ordered HgTe0.5S0.5 (space group #123), at 1 GPa
functional: PBEsol
unit-cell parameter a: 4.068 Å
lattice parameter c: 5.718 Å
crystallographic density Dx: 9.842 g/cm3
average distance from each atom to its closest neighbor: 2.859 Å
Hg-site bond length averaged over the 6 nearest neighbours: 2.871 Å

ordered Ge0.875Si0.125 (space group #146), +1.5% shear strain between [0001] and [1-100]
functional: PET-MAD-S 1.6 (machine-learned potential)
strain energy per atom: 0.683 meV per atom
shear stress σs: 0.709 GPa

MgZn3S4 (space group Pmm2)
functional: PBE
electron effective mass m*: 0.19 m_0

NbCoPb (space group #216), +3% biaxial strain in the (110) plane
functional: PET-OMAD-S (machine-learned potential)
V/N: 18.4 A^3/atom